DFT results

With HSE, we obtain for BaSr2P2O8 (space group R-3m, no. 166) a net spin moment of 0.00 μB/atom.